Within DFT (r2SCAN), vacancy-assisted Cd migration in Ti<sub>2</sub>AlN (P6<sub>3</sub>/mmc, no. 194) (on the Al sublattice, in a pair with one Al vacancy) (remark: not checked against measurements; activation energies built on it missed their lab check) is found to have an in-plane migration barrier, (001) plane of 0.77 eV and a maximum saddle-point energy of the dopant-moving jumps, with the lowest dopant–vacancy pair as zero of 0.69 eV.
Within RPBE, intergranular diffusion of Ru_i along the (112)[1-10] symmetric tilt CSL boundary (Σ = 3) in the CsCl-type phase of RuAl (remark: not checked against measurements; the defect's lowest form includes an antisite, and might come apart) is found to have a barrier height for diffusive migration along [1-10] of 0.41 eV, a barrier height for diffusive migration along [11-1] of 0.91 eV, an excess migration barrier over bulk for the easiest direction of 0.34 eV and a migration barrier in the easiest direction minus the bulk's, plus the segregation energy of -0.64 eV.
Vacancy-assisted Sn migration in TaN (P-62m, no. 189) (on the Ta sublattice, in a pair with one Ta vacancy) was studied in optB86b-vdW on r2SCAN geometries (remark: not checked against measurements; activation energies built on it missed their lab check), where its energy barrier for migration parallel to [001] equals 4.53 eV, its upper bound on the migration barrier for three-dimensional diffusion equals 7.00 eV and its maximum saddle-point energy of the dopant-moving jumps, with the lowest dopant–vacancy pair as zero equals 0.84 eV.
Within RPBE, diffusion of the pair of substitutional P and a vacancy on Si sites along the Σ5 (310)[001] symmetric tilt grain boundary in fluorite NiSi2 (remark: not checked against measurements; a lower path may exist) is found to have a barrier height for diffusive migration along [001] of 1.60 eV, a barrier height for diffusive migration along [1-30] of 1.84 eV, an excess migration barrier over bulk for the easiest direction of 0.32 eV and a migration barrier in the easiest direction minus the bulk's, plus the segregation energy of -0.38 eV.
Vacancy-assisted Hf migration in Mo<sub>2</sub>C (Pbcn, no. 60) (on the Mo site, paired with a V_Mo, axes a < c < b) was studied in PBEsol on r2SCAN geometries (remark: not checked against measurements; activation energies built on it missed their lab check), where its in-plane migration barrier, (010) plane equals 2.77 eV, its upper bound on the migration barrier for three-dimensional diffusion equals 2.79 eV and its maximum saddle-point energy of the dopant-moving jumps, with the lowest dopant–vacancy pair as zero equals 1.89 eV.
Within RPBE on r2SCAN geometries, vacancy-assisted Sb migration in IrAl (Pm-3m, no. 221) (on the Ir sublattice, in a pair with one Ir vacancy) (remark: not checked against measurements; an upper bound; activation energies built on it missed their lab check) is found to have a migration barrier in all three dimensions of 3.70 eV and a maximum saddle-point energy of the dopant-moving jumps, with the lowest dopant–vacancy pair as zero of 1.13 eV.
Within PBEsol on r2SCAN geometries, Pd migration by the interstitial mechanism in NbB2 (P6/mmm) (remark: not checked against measurements) is found to have an in-plane migration barrier, (001) plane of 3.66 eV, an upper bound on the migration barrier for three-dimensional diffusion of 3.66 eV, a solution energy at the highest saddle point, relative to bulk Pd of 10.56 eV, an energy of the true interstitial relative to the lowest-energy configuration, in which it occupies a host site of 3.51 eV and a direct interstitial hopping barrier (no intermediate substitutional configuration) of 0.15 eV.
Within DFT (r2SCAN), vacancy-assisted Sn migration in Mo<sub>3</sub>Si (Pm-3n, no. 223) (on the Mo sublattice, in a pair with one Mo vacancy) (remark: not checked against measurements; an upper bound; activation energies built on it missed their lab check) is found to have an energy barrier for migration parallel to [010] of 3.51 eV, an upper bound on the migration barrier for three-dimensional diffusion of 3.74 eV and a maximum saddle-point energy of the dopant-moving jumps, with the lowest dopant–vacancy pair as zero of 1.98 eV.
Within DFT (PBEsol), diffusion of the pair of substitutional Ti and a vacancy on Si sites in bulk MnP-type NiSi (remark: not checked against measurements) is found to have a migration activation energy of 1.19 eV.
Cr<sub>i</sub> migration in Ta<sub>4</sub>N<sub>3</sub> (I4/mmm, no. 139) (ordered-vacancy NaCl-type structure) was studied in PBEsol on r2SCAN geometries (remark: not checked against measurements; a lower path may be missing), where its migration barrier in all three dimensions equals 2.63 eV and its solution energy at the highest saddle point, relative to bulk Cr equals 8.42 eV.
Within optB86b-vdW on r2SCAN geometries, vacancy-assisted K migration in RhAl (Pm-3m, no. 221) (on the Rh sublattice, in a pair with one Rh vacancy) (remark: not checked against measurements; an upper bound; activation energies built on it missed their lab check) is found to have a migration barrier in all three dimensions of 3.11 eV and a maximum saddle-point energy of the dopant-moving jumps, with the lowest dopant–vacancy pair as zero of 0.62 eV.
Within RPBE on r2SCAN geometries, Sc migration by the vacancy mechanism in Os (P63/mmc) (on Os's site, paired with a vacancy of Os) (remark: not checked against measurements) is found to have an in-plane migration barrier, (001) plane of 2.91 eV, an upper bound on the migration barrier for three-dimensional diffusion of 3.02 eV, a maximum saddle-point energy of the dopant-moving jumps, with the lowest dopant–vacancy pair as zero of 1.04 eV and a binding energy of the solute–vacancy pair (positive values mean binding) of 0.37 eV.
Vacancy-mediated Si self-diffusion in TiSi<sub>2</sub> (Cmcm, no. 63) (self-diffusion, lattice parameters a < c < b) was studied in RPBE on r2SCAN geometries (remark: not checked against measurements; activation energies built on it missed their lab check), where its in-plane migration barrier, (010) plane equals 0.79 eV and its upper bound on the migration barrier for three-dimensional diffusion equals 1.63 eV.
Sn migration by the vacancy mechanism in NbSi2 (P6222) (on Si's site, paired with a vacancy of Si) was studied in PBEsol on r2SCAN geometries (remark: not checked against measurements; activation energies built on it missed their lab check), where its energy barrier for migration parallel to [1-10] equals 1.00 eV, its upper bound on the migration barrier for three-dimensional diffusion equals 1.06 eV and its maximum saddle-point energy of the dopant-moving jumps, with the lowest dopant–vacancy pair as zero equals 0.74 eV.
Within optB86b-vdW on r2SCAN geometries, Hf migration by the vacancy mechanism in TiN (Fm-3m) (on Ti's site, paired with a vacancy of Ti) (remark: not checked against measurements; activation energies built on it missed their lab check) is found to have a migration barrier in all three dimensions of 4.65 eV and a maximum saddle-point energy of the dopant-moving jumps, with the lowest dopant–vacancy pair as zero of 4.65 eV.
Within PBEsol on r2SCAN geometries, vacancy-assisted Ca migration in MoC (P-6m2, no. 187) (on the Mo sublattice, in a pair with one Mo vacancy) (remark: not checked against measurements; activation energies built on it missed their lab check) is found to have an in-plane migration barrier, (001) plane of 4.36 eV, an upper bound on the migration barrier for three-dimensional diffusion of 4.43 eV and a maximum saddle-point energy of the dopant-moving jumps, with the lowest dopant–vacancy pair as zero of 1.52 eV.